Computed values

According to DFT (r2SCAN), the (001) facet of cubic CaF6Zr (4.3 Å thin film) has an ionization potential of 9.28 eV.
According to DFT (r2SCAN), a (110) film of RhPtPd2Ga2 (about 7 Å thick (on the ordered crystal's own axes), with Sn for the outermost Ga) has a near-Fermi-level density of states (DOS, window half-width ≈ 0.2 eV) of 0.532 states/eV per atom.
At the TM level, the (001) surface of CoS2Cl2 (C2/m) (13.9 Å film) (remark: doubtful: a missing or small moment may come from starting with too little spin, or none) shows an E_vac − EF of 5.85 eV.
At the rMS-RPBEl level, LuPdSn (P31m) shows a near-Fermi-level density of states (DOS, window half-width ≈ 0.4 eV) of 0.381 states/eV per atom.
At the HSE06+D3 level, monoclinic AgGaP2Se6 (C2) shows a strong-absorption edge at α = 10 × 10⁴ cm⁻¹ of 3.025 eV, a reflectivity R(λ = 589 nm) of 25.74 %, a refractive index n (λ = 589 nm) of 3.058, an imaginary refractive index (589 nm) of 0.067, a refractive index n (λ = 193 nm) of 2.327 and an imaginary refractive index (193 nm) of 1.813.
According to DFT (r2SCAN), neutral Ru_{i} in tetragonal Ge2RuZr2 (P4/mbm) (30-atom simulation cell) has a largest displacement of a host atom of 1.137 Å.
According to hybrid DFT (HSE06), triclinic AlGaP2S6Se2 (P1) (remark: doubtful: it includes the strain energy of another functional's geometry) has a mixing energy relative to AlPS3Se and GaPS3Se in the P1 structure of 0.126 meV per atom.
According to hybrid DFT (HSE06), the (100) facet of tetragonal MgPd2Pt5 (I4/mmm) (9.7 Å thin film) has a calculated band gap Eg of 0.00 eV.
At the DFT (r2SCAN) level, orthorhombic Ge8S3Se3Sn2Te4 (Amm2) (remark: doubtful: the gap is so narrow that the bands may be inverted) shows a harmonic mean of the directional hole effective masses of 0.146 mₑ.
At the hybrid DFT (HSE06) level, As_{S} (site 2 of 3) in trigonal Pb5S3Se3Sn (P3m1) (8.33% As-doped) shows a calculated width of the largest electronic gap close to EF of 0.461 eV and a calculated gap between the highest occupied and lowest unoccupied levels of 0.000 eV.
At the DFT (r2SCAN) level, S_{N} (next to 6 W) in trigonal C2N3V2W3 (P3m1) (on 1 of 12 sublattice sites) shows a near-Fermi-level density of states (DOS, window half-width ≈ 0.4 eV) of 0.274 states/eV per atom.
According to r2SCAN+SOC, neutral Vac_{N} (site 1 of 4) in trigonal N3Nb2Ta (P-3m1) (48-atom simulation cell) has a near-Fermi-level density of states (DOS, window half-width ≈ 0.4 eV) of 0.245 states/eV per atom.
At the rev-vdW-DF2 level, monoclinic AsBi5Sb2Se4Te8 (Pm) shows a conduction-band effective mass of 0.21 mₑ.
According to DFT (LDA), Pt substituting for Rh in HfRh2Ga (I4/mmm) (1 in 16) (remark: doubtful: it includes the strain energy of another functional's geometry) has a substitution energy E_sub of 0.00 eV.
According to PBEsol+D3, In3Ga5Se4S4 (Pm) has a conduction-band effective mass of 0.15 mₑ.
At the PBEsol+D3 level, the (010) facet of monoclinic Al2NP (Cm) (5.2 Å thin film) shows an ionization potential of 5.38 eV.
At the hybrid DFT (HSE06) level, trigonal Ag3As2Ca3Sb (P31m) (remark: doubtful) shows a calculated gap between the highest occupied and lowest unoccupied levels of 0.096 eV.
At the WC level, neutral Vac_{Ga} in tetragonal Fe4GaTi5 (P4/mmm) (40-atom simulation cell) shows a near-Fermi-level density of states (DOS, window half-width ≈ 0.4 eV) of 0.639 states/eV per atom.
According to DFT (r2SCAN), the (11-20) facet of rhombohedral GaRu2Sc4Zn (R-3m) (11.4 Å thin film) has an average nearest-neighbor distance of 2.745 Å, a film thickness t from the outermost nuclear positions of 9.336 Å and a shortest nearest-neighbor distance of 2.592 Å.
At the SOGGA level, C_{N} (next to 1 Mo and 5 Nb) in orthorhombic MoN4Nb3 (Amm2) (8.33% C-doped) shows a near-Fermi-level density of states (DOS, window half-width ≈ 0.4 eV) of 0.213 states/eV per atom.
At the DFT (r2SCAN) level, the (101) facet of tetragonal GaSn2Zr5 (I4/mcm) (12.2 Å thin film) shows a near-Fermi-level density of states (DOS, window half-width ≈ 0.2 eV) of 0.907 states/eV per atom.
According to MACE-MPA-0 (machine-learned potential), monoclinic In2Ir3ScZr (Pm) has a mixing energy relative to Sc2Ir3In2 and Zr2Ir3In2 in the R3m structure of -8.682 meV per atom.
At the hybrid DFT (HSE06) level, the (001) facet of monoclinic Rb2Se5V (C2) (14.8 Å thin film) (remark: not the ground state) shows an ionization potential of 4.51 eV.
According to DFT (r2SCAN), neutral Al_{Fe} in tetragonal Al2B2Fe (P4/mbm) (supercell size: 40 atoms, reference: pure elements) (remark: doubtful: it includes the strain energy of another functional's geometry) has a defect formation energy of 1.38 eV.
At the hybrid DFT (HSE06) level, In2GaAl2B3P8 (P222) (remark: doubtful: it includes the strain energy of another functional's geometry) shows a mixing energy relative to Ga3Al2B3P8 and In3Al2B3P8 in the P222 structure of 11.40 meV per atom.
According to DFT (PBEsol), As_{S} in tetragonal NiRh2S4 (I41/amd) (on 1 of 16 sublattice sites) has a near-Fermi-level density of states (DOS, window half-width ≈ 0.4 eV) of 0.518 states/eV per atom.
According to hybrid DFT (HSE06), I_{S} (site 3 of 5) in a sheet of Mo3S5Te (on 1 of 15 sublattice sites) (remark: doubtful) has an E_vac − E_CBM of 3.80 eV.
According to DFT (r2SCAN), neutral Vac_{Cu} in tetragonal CuPd9Pt2 (P4/mmm) (48-atom simulation cell) has an average displacement of first-nearest-neighbor atoms away from the defect site of -0.019 Å and a largest displacement of a host atom of 0.022 Å.
At the hybrid DFT (HSE06) level, the (100) surface of Hg3Zn2Te5 (I-4m2) (6.7 Å film) shows an E_vac − E_CBM of 3.73 eV.
According to DFT (r2SCAN), neutral O_{i} in orthorhombic Ag14GeSn (Amm2) (32-atom simulation cell) has a near-Fermi-level density of states (DOS, window half-width ≈ 0.4 eV) of 0.279 states/eV per atom.
At the HSE06+D3(BJ) level, Bi_{La} in rhombohedral I2La2Sn (R-3m) (on 1 of 14 sublattice sites) shows a calculated width of the largest electronic gap close to EF of 0.694 eV and a calculated gap between the highest occupied and lowest unoccupied levels of 0.694 eV.
According to DFT (r2SCAN), the (001) facet of orthorhombic Pb3SeTe2 (Immm) (20.1 Å thin film) has a surface energy per unit area of 0.36 J m-2.